Compound	Method	Remark	Result
Au(001) bonded to BaF₂(111)	r2SCAN+rVV10	this method failed a lab check: a work of adhesion's change between two substrates	work of separation 0.470 J/m²; work of adhesion (at most twice the metal's surface energy) 0.465 J/m²; contact angle 132 degrees
monoclinic ZrSe₃(001) on orthorhombic CaZrO₃(010)	r2SCAN+rVV10	-	work of separation 0.418 J/m²; shortest distance across 3.10 Å; interface dipole -0.260 eV
orthorhombic RbO(011) on chalcopyrite AgAlTe₂(101), coincidence cell 3	r2SCAN+rVV10	-	work of separation 0.247 J/m²; shortest distance across 3.52 Å; interface dipole -2.39 eV
orthorhombic Ag₃PS₄(100) on tetragonal ZrO₂(101), coincidence cell 2	r2SCAN+rVV10	-	work of separation 0.600 J/m²; shortest distance across 2.15 Å; interface dipole -0.140 eV
monoclinic Ag₂SiS₃(001) on monoclinic TaON(111̄)	r2SCAN+rVV10	-	work of separation 0.508 J/m²; shortest distance across 2.25 Å; interface dipole 0.0213 eV
Fm-3m Al(100) on F-43m ScPtSb(100)	r2SCAN+rVV10	this method failed a lab check: work of separation	work of separation 2.19 J/m²
Fddd Sc2S3(001) on F-43m GaP(110)	r2SCAN+rVV10	-	work of separation 1.21 J/m²; shortest distance across 2.37 Å; interface dipole -0.781 eV
P4/mmm TiAl(110) on Fm-3m Co2FeGa(100)	r2SCAN+rVV10	-	work of separation 5.85 J/m²; shortest distance across 2.45 Å; contact potential -0.0683 eV
Fm-3m Ca(100) on Cmcm InVO4(011)	r2SCAN+rVV10	this method failed a lab check: work of separation	work of separation 2.67 J/m²
monoclinic Lu₂SiO₅(111̄) on rhombohedral CaGa₂As₂(101̄4)	r2SCAN+rVV10	-	work of separation 1.28 J/m²; shortest distance across 1.99 Å; interface dipole -1.33 eV
fcc Au(100) on tetragonal BiOI(001)	r2SCAN+rVV10	this method failed a lab check: work of separation	work of separation 0.483 J/m²
Cr(110) bonded to Ca-terminated CaSnO₃(010)	r2SCAN+rVV10	this method failed a lab check: a work of adhesion's change between two substrates	work of separation 1.32 J/m²; work of adhesion (at most twice the metal's surface energy) 1.32 J/m²; contact angle 125 degrees
Fm-3m Al(111) on P6/mmm TiB2(10-11), fit 2	r2SCAN+rVV10	-	work of separation 2.71 J/m²; shortest distance across 2.17 Å; contact potential -0.477 eV
tetragonal CuInS₂(101) on hexagonal InN(112̄0)	r2SCAN+rVV10	-	work of separation 1.05 J/m²; shortest distance across 1.87 Å; interface dipole 0.747 eV
hexagonal Ti(0001) on cubic HfRu(111)	r2SCAN+rVV10	-	work of separation 5.01 J/m²; shortest distance across 2.31 Å; contact potential 0.421 eV
Pnma SrRuO3(101) on Fm-3m TbN(100)	r2SCAN+rVV10	this method failed a lab check: work of separation	work of separation 2.44 J/m²
Bi(0001) bonded to BiOCl(001)	r2SCAN+rVV10	this method failed a lab check: a work of adhesion's change between two substrates	work of separation 0.290 J/m²; work of adhesion (at most twice the metal's surface energy) 0.289 J/m²; contact angle 94.0 degrees
tetragonal NbPd₃(001) on hexagonal InN(101̄0)	r2SCAN+rVV10	this method failed a lab check: work of separation	work of separation 3.19 J/m²
hexagonal Tm(0001) on orthorhombic Ca₃SiO(110)	r2SCAN+rVV10	this method failed a lab check: work of separation	work of separation 1.25 J/m²
P-6m2 WC(11-20) on P21/c MoO2(100)	r2SCAN+rVV10	-	work of separation 3.11 J/m²; shortest distance across 1.96 Å; contact potential 0.370 eV
Fm-3m NaCl(110) on P63mc ZnO(11-20)	r2SCAN+rVV10	-	work of separation 0.685 J/m²; shortest distance across 2.22 Å; interface dipole -1.12 eV
fcc Co(110) on tetragonal MnIr(110)	r2SCAN+rVV10	-	work of separation 4.11 J/m²; shortest distance across 2.26 Å; contact potential -0.391 eV
tetragonal WSi₂(101) on orthorhombic LaYO₃(001)	r2SCAN+rVV10	this method failed a lab check: work of separation	work of separation 1.71 J/m²
rhombohedral BaTiF₆(011̄2) on columbite MgNb₂O₆(110), coincidence cell 2	r2SCAN+rVV10	-	work of separation 0.745 J/m²; shortest distance across 2.09 Å; interface dipole -0.441 eV
C15 YPt₂(111) on α-Pt₂Si(101)	r2SCAN+rVV10	-	work of separation 3.22 J/m²; shortest distance across 2.52 Å; contact potential -1.31 eV
cubic ScAl₃(100) on hexagonal CrSb(101̄0)	r2SCAN+rVV10	-	work of separation 1.79 J/m²; shortest distance across 2.58 Å; contact potential -1.24 eV
cubic Rb₂PbCl₆(111) on wurtz-stannite Cu₂MgSiS₄(010)	r2SCAN+rVV10	-	work of separation 0.405 J/m²; shortest distance across 2.33 Å; interface dipole 0.451 eV
Pa-3 PtAs2(100) on Pnnm RuAs2(101)	r2SCAN+rVV10	-	work of separation 2.63 J/m²; shortest distance across 2.42 Å; interface dipole 0.211 eV
I4/mmm Ca2ZnN2(001) on P63mc ZnO(10-10)	r2SCAN+rVV10	-	work of separation 1.36 J/m²; shortest distance across 2.01 Å; interface dipole -2.23 eV
β-Mo₂N(001) on hexagonal Zn(0001)	r2SCAN+rVV10	-	work of separation 2.09 J/m²; shortest distance across 2.40 Å; contact potential -0.648 eV
trigonal CaCd₂P₂(101̄1) on trigonal La₂O₂Se(011̄1)	r2SCAN+rVV10	-	work of separation 1.15 J/m²; shortest distance across 2.34 Å; interface dipole 0.609 eV
Fm-3m Ag(110) on I4/mmm Bi2O2Te(103)	r2SCAN+rVV10	this method failed a lab check: work of separation	work of separation 1.08 J/m²